Simulation summary

surface-hydroxylated m-ZrO2(001) (7.5 OH_br/nm²), surface O atom (bonded to 2 Zr, and to Al of the adsorbate; 0.2 Å below the adsorbate-free surface's top heavy atom) beside the adsorbed product of the step O-H* + AlMe2(OiPr) → O-AlMe(OiPr)* + CH4, coverage 0.93 per nm² | r2SCAN on r2SCAN+rVV10 geometries (remark: the product may have lower forms) | Bader charge of O (ground state): -1.42 e | Bader charge of O (with the core hole, counting its charge): -0.85 e